First-principles data

When paraelectric lead bismuth niobate is calculated with r²SCAN, averaged at 300 K, the mean hole effective mass mh* is 0.88 m₀.
We ran a calculation of effective masses (r²SCAN on HSE06+D3's structure, without spin-orbit coupling) on indium selenide chloride [No. 59] and found that its mean hole effective mass mh* is 0.64 m₀, its electron DOS mass is 0.69 m₀, its m*e along the lightest axis is 0.40 m₀, its maximum directional electron effective mass is 0.67 m₀, its splitting between the lowest and next conduction bands at the conduction band minimum is 0.25 eV and its valence-band DOS effective mass is 1.88 m₀.